One O atom captured by the B monovacancy in hexagonal hafnium boride (HfB2) [P6/mmm] (O coordinated by 1 B) was studied in r²SCAN, where its closest O-B contact equals 1.40 angstrom and its distance from O to the nearest ideal B lattice site (vacant) equals 0.74 angstrom.